crystal  symmetry  case  theory  remark  result
LiBr  F-43m  Te substituting for Br, 1 in 27  r2SCAN+D3(BJ)-ATM  -  total spin magnetic moment of the cell 1 μB; largest single-site spin moment (m_max) 0.486 μB
Ga3Al4P7  R3  neutral vacant Al site (site 1 of 2), 28-atom supercell, referenced to the pure elements  HSE06  doubtful: it includes the strain energy of another functional's geometry  E_form 5.65 eV
MgCdZnSe3  P6_3mc  -  GAM  -  electron effective mass m* 0.12 m₀
Rh2Pt7  P-31m  (10-10) surface, 16.5 Å film  HSE06  -  work function φ 5.04 eV
NbPdTe2  P2_1/c  -  r2SCAN+D3(BJ)  -  cell volume per atom 24.3 A^3/atom
α-P3N5  C2/c  Si incorporated on the N sublattice (site 3 of 3), on 1 of 30 sublattice sites  LDA  -  total spin magnetic moment of the cell 1 μB; largest single-site spin moment (m_max) 0.242 μB
Sc2RuNi  Fm-3m  -  PBEsol  -  cell volume per atom 15.5 A^3/atom
TiP2O6F2  P-3  sheet, thickness 1 layer  HSEsol  -  E_vac − E_CBM 4.74 eV
CaAuAs  P6_3mc  -  PET-OMAD-S (machine-learned potential)  -  formation energy from the elements -0.88 eV atom⁻¹
kotulskite (PdTe)  P6_3/mmc  I incorporated on the Te sublattice, on 1 of 16 sublattice sites  r2SCAN+SOC  doubtful: it includes the strain energy of another functional's geometry  substitution energy E_sub 0.48 eV
NbVB  I4/mmm  (001) surface, 6.5 Å film  r2SCAN+D3(BJ)  -  surface formation energy 3.53 J/m^2
ZrTi5C6  C2/m  N incorporated on the C sublattice (site 1 of 2), on 1 of 18 sublattice sites  HSE06  -  density of states within about 0.4 eV of the Fermi energy 0.108 states/eV per atom